{"compound": "selenium solute at the Σ5 (210)[001] coincidence-site-lattice symmetric tilt boundary in bcc molybdenum", "system": "solute on the Mo site 1.1 Å away from the interface plane, boundary area of 0.89 nm² per solute atom", "method": "r2SCAN meta-GGA", "remark": "this method missed its lab check", "ΔE_seg (bulk Mo substitutional reference, negative = exothermic segregation) [eV]": -1.08}